First-principles data

Compound; Space group; Case; Functional; Remark; Result
1T-PtS2; -; vanadium substitutional on Pt, x_V = 11.1%; GAM; doubtful; net spin magnetization integrated over the cell 1.066 μB
CsRbMg2Sb2; P4mm; neutral Mg vacancy, 24-atom cell; DD-RSH-CAM; doubtful; net spin magnetization integrated over the cell 2 μB
Sb2SeTe2; Pnma, orthorhombic; As_Se, on 1 of 8 sublattice sites; OFR2; doubtful: the moment doesn't fit the electron count, so bands are partly filled on this k-mesh; "net spin magnetization integrated over the cell 0.709 μB; largest single-site spin moment (m_max) 0.190 μB"
Li2MgMnF6; R3, rhombohedral; Cd_Li (site 1 of 2), on 1 of 8 sublattice sites; GGA-PBEsol; -; "net spin magnetization integrated over the cell 21 μB; largest single-site spin moment (m_max) 4.326 μB"
Sr2SnO4; Cmce, orthorhombic; In_Sn, on 1 of 4 sublattice sites; WC; -; "net spin magnetization integrated over the cell 0.999 μB; largest single-site spin moment (m_max) 0.174 μB"
SnSi11; P31m, trigonal; V_Si⁰ (site 2 of 5), 36-atom supercell; r²SCAN; doubtful; "net spin magnetization integrated over the cell 0.250 μB; largest single-site spin moment (m_max) 0.030 μB"
CuGaSi2O6; R3; neutral Cu-on-Si antisite (site 1 of 2), 40-atom cell; GGA-PBEsol; -; "net spin magnetization integrated over the cell 3 μB; largest single-site spin moment (m_max) 0.623 μB"
NiBi2F8; -; V_F⁰ (next to 1 Ni) in a sheet, 33-atom supercell; r²SCAN; -; "net spin magnetization integrated over the cell 5 μB; largest single-site spin moment (m_max) 1.748 μB"
InRhF6; R-3; Co substituting for Rh, 1 in 4; GGA-PBEsol; -; "net spin magnetization integrated over the cell 4 μB; largest single-site spin moment (m_max) 2.924 μB"
Rb2KAt3; P-3m1, trigonal; V_K⁰, 24-atom supercell; r²SCAN; -; "net spin magnetization integrated over the cell 0.998 μB; largest single-site spin moment (m_max) 0.132 μB"
BeGePAs; I212121; neutral Be-on-As antisite, 64-atom cell; r2SCAN+D3(BJ)-ATM; -; "net spin magnetization integrated over the cell 1 μB; largest single-site spin moment (m_max) 0.180 μB"
h-WO3; P63/mcm, hexagonal; P_O (next to 1 W), on 1 of 18 sublattice sites; rSCAN; -; "net spin magnetization integrated over the cell 1 μB; largest single-site spin moment (m_max) 0.338 μB"
Zn2SiO4-V; -; Ga_Si, on 1 of 4 sublattice sites; GGA-PBEsol; doubtful; "net spin magnetization integrated over the cell 0.495 μB; largest single-site spin moment (m_max) 0.076 μB"
RbKAuSb; P21/m, monoclinic; V_Rb⁰, 32-atom supercell; r2SCAN+D4; -; net spin magnetization integrated over the cell 1 μB
WMoSe4; P-6m2; Fe substituting for W, 1 in 4; r2SCAN+rVV10; -; "net spin magnetization integrated over the cell 2 μB; largest single-site spin moment (m_max) 2.552 μB"
AlSCl; -; Cl_S⁰ in a sheet, 36-atom supercell; mBEEF; doubtful; "net spin magnetization integrated over the cell 0.500 μB; largest single-site spin moment (m_max) 0.011 μB"
TaPt3Se6Te2; P3m1, trigonal; vanadium substitutional on Pt (site 1 of 3), on 1 of 9 sublattice sites; r2SCAN+D3(BJ); doubtful; "net spin magnetization integrated over the cell 0.057 μB; spin polarisation in the vicinity of the Fermi level 18.92 %"
rhombohedral KNbO3; R3m, rhombohedral; Pb_Nb, on 1 of 7 sublattice sites; AK13; -; "net spin magnetization integrated over the cell 1.001 μB; largest single-site spin moment (m_max) 0.094 μB"
Sr3Ca3As4P2; P-62m, hexagonal; Ge_P, on 1 of 6 sublattice sites; GGA-PBEsol; doubtful; "net spin magnetization integrated over the cell 0.247 μB; largest single-site spin moment (m_max) 0.040 μB"
La2NiPtO6; C2/m, monoclinic; Bi_Ni, on 1 of 4 sublattice sites; GGA-PBEsol; not the ground state; "net spin magnetization integrated over the cell 5 μB; largest single-site spin moment (m_max) 1.380 μB"
wolframite-type ScTaO4; -; Ag_Sc, on 1 of 4 sublattice sites; r2SCAN+D3(BJ); -; "net spin magnetization integrated over the cell 2 μB; largest single-site spin moment (m_max) 0.816 μB"
KZnP; P63/mmc, hexagonal; Se_P, on 1 of 8 sublattice sites; GAM; doubtful; "net spin magnetization integrated over the cell 0.316 μB; largest single-site spin moment (m_max) 0.005 μB"
ordered In0.5Al0.5N; R3m, rhombohedral; V_N⁰ (next to 4 In), 32-atom supercell; HLE17; doubtful: the moment doesn't fit the electron count, so bands are partly filled on this k-mesh; "net spin magnetization integrated over the cell 0.617 μB; largest single-site spin moment (m_max) 0.147 μB"
D022 TiAl3; I4/mmm; Mn substituting for Ti, 1 in 9; GGA-PBEsol; doubtful; net spin magnetization integrated over the cell 1.713 μB